* HZO (Pc), zirconium vacancy defect complexed with substitutional tantalum on the hafnium site, polar orthorhombic phase, Hf and Zr in alternate (001) planes, charge -3, atom: Ta with 7 O at 1.83 to 2.24 Å, part of the defect: PBEsol ΔSCF on r2SCAN geometries (remark: such values missed their lab check, which had only other elements; the frozen core may make Ta's shifts 10 to 20% too large) Ta 4f XPS chemical shift vs. Ta on the Hf site (q = +1) -0.83 eV